Computed values

A 2D sheet of TlBr was studied in DFT (LDA), where its lowest optical phonon frequency at Γ (imaginary shown as negative) equals 22.98 1/cm. Within DFT-PBEsol, HfWN2 (space group P-6) is found to have a lowest optical phonon frequency at Γ (imaginary shown as negative) of 140.4 1/cm. Al2InSb3 (space group P3m1) was studied in MACE-MPA-0+D3(BJ) (machine-learned potential), where its lowest optical phonon frequency at Γ (imaginary shown as negative) equals 36.34 1/cm. Within DFT-PBE, MgCa3 (space group Fm-3m) is found to have a lowest optical phonon frequency at Γ (imaginary shown as negative) of 116.4 1/cm. Within RPBE, hexagonal La2O2S (space group P-3m1) is found to have a lowest optical phonon frequency at Γ (imaginary shown as negative) of 99.16 1/cm. Within DFT-PBEsol, MgTiCo6C2 (space group P4/mmm) is found to have a lowest optical phonon frequency at Γ (imaginary shown as negative) of 109.8 1/cm. Within PET-OMAD-S+D3(BJ) (machine-learned potential), SnPbO2 (space group P4/nmm) (-1.6% biaxial strain in the (001) plane) is found to have a lowest optical phonon frequency at Γ (imaginary shown as negative) of 46.39 1/cm. WMnHf (space group Imma) was studied in SevenNet-0 (machine-learned potential), where its lowest optical phonon frequency at Γ (imaginary shown as negative) equals 63.60 1/cm. Within DFT-PBE, Cd2SSe (space group P63mc) is found to have a lowest optical phonon frequency at Γ (imaginary shown as negative) of 23.99 1/cm. wurtzite InN (space group P63mc) (+0.5% biaxial strain in the (0001) plane) was studied in PBE+D3, where its lowest optical phonon frequency at Γ (imaginary shown as negative) equals 82.90 1/cm. Li6ZnCl8 (space group Fm-3m) was studied in DFT (LDA), where its lowest optical phonon frequency at Γ (imaginary shown as negative) equals 102.4 1/cm. ZnCdMgO3 (space group Imm2) was studied in MACE-MPA-0 (machine-learned potential), where its lowest optical phonon frequency at Γ (imaginary shown as negative) equals 78.59 1/cm. Within DFT-PBEsol, Ta2AsP (space group P-6m2) is found to have a lowest optical phonon frequency at Γ (imaginary shown as negative) of 154.1 1/cm. Within DFT (LDA), AlB2 (space group P6/mmm) is found to have a lowest optical phonon frequency at Γ (imaginary shown as negative) of 305.4 1/cm. Within DFT-PBE, AuCu2Zr (space group Fm-3m) is found to have a lowest optical phonon frequency at Γ (imaginary shown as negative) of 122.6 1/cm. SnGeTe2 (space group R-3m) (+3.6% biaxial strain in the (0001) plane) was studied in DFT (LDA), where its lowest optical phonon frequency at Γ (imaginary shown as negative) equals -73.38 1/cm.